Task: estimate the r2SCAN result for rock-salt TiC in Fm-3m.
Answer: bulk modulus 264 GPa
Experiment gives it a bulk modulus of 241 GPa (single crystal, 298 K).

Q: What does r2SCAN give for hafnium tantalum germanide (Hf₂TaGe₂) in P4/mbm, no. 127?
A: The V/N is 17.9 Å3/atom.

Q: What does r2SCAN give for calcium scandium sulfide (CaScS₂) in R-3m, no. 166?
A: The density ρ is 3.10 g/cm^3, the energy relative to the most stable decomposition products is 47 meV per atom, the cohesive energy per atom is 5.25 eV per atom and the N(EF) is 0.42 per eV per atom.

Q: What does r²SCAN with spin-orbit coupling give for Ga₁₁AgO₁₂F₁₂ in C2, no. 5?
A: The r2SCAN spin splitting at the valence band maximum is 11 meV, the r²SCAN spin-splitting energy ΔE at the CBM is 0.000 meV, the coefficient of the k-linear term in the conduction-band-edge spin splitting calculated with r2SCAN is 0.01 eV Å, the Rashba-like share of the spin pattern at the bottom of the conduction band (r2SCAN meta-GGA) is 0.00 % and the valence-band-edge valley splitting calculated with r²SCAN is 0.000 meV.

Task: estimate the r²SCAN+rVV10 result for Zr₂HSe in P4/nmm, no. 129 (face: (0 0 1)).
Answer: weighted surface energy of the Wulff shape 0.75 J/m², percentage area of the main crystallographic form in the equilibrium habit 65 %, flatness of the Wulff construction 3.64, particle elongation (Gibbs–Wulff construction) 1, equilibrium morphology sphericity 0.69 and E_f of a 5 nm nanoparticle -0.845 eV per atom

Task: estimate the HSE06+D3 result for Cd₃ZnS₃HSeCl in P2₁/m, no. 11.
Answer: total magnetic moment per atom 0.00 μB per atom

Task: estimate the r²SCANh result for W₄PoTe₁₁O₄₈ in P-1, no. 2.
Answer: calculated band-gap energy 2.68 eV

Task: estimate the r2SCAN result for ilmenite NaSbO₃ in R-3, no. 148.
Answer: self-trapping energy of the hole polaron 0.98 eV and hole polaron level depth (ε_pol − E_VBM) 2.64 eV

Q: What does PBEsol ΔSCF give for Sr3SiO5 in P4/ncc (site: Sr1)?
A: The Ce³⁺ Stokes shift is 0.29 eV.

Task: estimate the r²SCAN+rVV10 result for CaSr₂GeI₂ in C2/m, no. 12.
Answer: formation energy per atom -1.34 eV per atom

Q: What does r2SCAN give for a (0001)-oriented surface of cesium scandium thorium selenide (CsSc₃Th₂Se₆) in R-3m, no. 166?
A: The E_surf is 0.34 J/m².

Q: What does r2SCAN give for aluminum vanadium oxide (AlV₂O₄) in Imma, no. 74?
A: The density ρ is 4.52 g/cm^3, the energy relative to the most stable decomposition products is 16 meV per atom, the cohesive energy per atom is 6.29 eV per atom and the N(EF) is 0.16 per eV per atom.

Task: estimate the r2SCAN result for PdPt4Au in C2/m.
Answer: bulk modulus 223 GPa

Q: What does evGW0 from r²SCAN give for zinc tin fluoride (ZnSnF₆) in R-3, no. 148?
A: The minimum vertical QP gap in eigenvalue-only self-consistent GW with fixed W (evGW0) is 9.06 eV.

Q: What does r2SCAN give for intermetallic Y₂Co₁₇ in P6₃/mmc, no. 194?
A: The total magnetic moment per atom is 1.50 μB per atom.
When it is measured, the saturation moment per atom is 1.41 μB (hexagonal).

Task: estimate the r2SCAN result for intermetallic Ru₅Al₃ in Im-3m, no. 229.
Answer: total magnetic moment per atom 0.00 μB per atom

Q: What does r2SCAN give for Hf2Ge2H in Amm2?
A: The V/N is 14.9 Å3/atom.

Task: estimate the r2SCAN result for potassium manganese antimonide (KMn₃Sb₄) in P-3m1, no. 164 (remark: the magnetic order is undecided).
Answer: largest local moment 3.95 μ_B, volume magnetization μ0M 0.59 T, unsigned degree of spin polarisation at EF 46 % and energy advantage of parallel spin alignment over the best alternative arrangement 1 meV per magnetic atom

Task: estimate the HSE06+D3 result for SiS2-type BeBr₂.
Answer: total magnetic moment per atom 0.00 μB per atom

Task: estimate the PBEsol result for intermetallic TaRu₃ in Pm-3m, no. 221.
Answer: total magnetic moment per atom 0.00 μB per atom

Q: What does r2SCAN give for intermetallic Ta₃Au₄ in I4/mmm, no. 139?
A: The density ρ is 17.97 g/cm^3, the energy relative to the most stable decomposition products is 13 meV per atom, the cohesive energy per atom is 5.48 eV per atom and the N(EF) is 0.44 per eV per atom.

Task: estimate the r2SCAN result for Ti₉SbS₁₆ in P-3m1, no. 164.
Answer: V/N 19.6 Å3/atom

Q: What does r2SCAN give for calcium titanium technetium oxide (Ca₁₅Ti₁₅Tc₂O₄₈) in P1, no. 1?
A: The density ρ is 4.24 g/cm^3, the energy relative to the most stable decomposition products is 31 meV per atom and the cohesive energy per atom is 6.42 eV per atom.

Q: What does PBEsol give for intermetallic Zr₂VAl₃(10-11) in R-3m, no. 166?
A: The E_surf is 1.97 J/m².

Q: What does r2SCAN give for the (011) surface of Ho2ScOsB8 in Pmc21?
A: The E_surf is 2.60 J/m².

Task: estimate the r2SCAN result for the (20-1) surface of LaSc3Se6 in P21/m.
Answer: E_surf 0.53 J/m²

Q: What does r²SCAN+rVV10 give for Na₂IrO₆H₆ in P-1, no. 2?
A: The total magnetic moment per atom is 0.00 μB per atom.

Task: estimate the HSEsol result for Pm31CdN31S in Cm.
Answer: density ρ 8.07 g/cm^3 and energy relative to the most stable decomposition products 28 meV per atom

Q: What does r2SCAN give for Ag7Se2S2 in Cm?
A: The V/N is 21.2 Å3/atom.

Q: What does r²SCAN+U give for strontium nickel oxide (SrNiO₃) in P-3c1, no. 165?
A: The shear modulus of elasticity is 45 GPa and the E is 116 GPa.

Task: estimate the a learned potential, on a structure that the potential relaxed and DFT didn't result for Ni3Ir2Be4Si2 in Immm.
Answer: V_MLIP (MLIP-relaxed geometry, not DFT-relaxed) 10.73 Å3/atom, formation energy from a machine-learning potential on its own relaxed structure without DFT relaxation -0.496 eV per atom and ML-potential decomposition energy (negative if stable, structure relaxed by the potential and not by DFT) 77 meV per atom

Q: What does r2SCAN give for lanthanum rhodium silicide (LaRh₂Si₂) in I4/mmm, no. 139?
A: The V/N is 17.6 Å3/atom.